Computed values

Eu₂CuAl₄Ge₂ (europium copper aluminum germanide) (I4/mmm) by r²SCAN+U => ΔE(2+ → 3+) 0.81 eV per ion, divalent-to-trivalent volume collapse 5.7 %
RbGeH₃ (Pnma) by r²SCAN+rVV10 => calculated density 2.98 g/cm^3, E_coh per atom 2.58 eV per atom
Li4BeO3 (C2221) by DFT-r2SCAN => E_form -2.08 eV per atom
TiV₄C₄ (titanium vanadium carbide) (I4/m), pair: Ti V by PET-OMATPES, in a cluster expansion on structures that the potential relaxed and DFT didn't => order–disorder transition temperature from an MLIP-based cluster expansion 598 K, temperature at which the structure becomes fully disordered in a cluster expansion trained on machine-learning potential energies 2279 K, fraction of antisite defects at 1000 K (ML potential cluster expansion) 56.2 %, ordering energy from an MLIP-based cluster expansion 14 meV/atom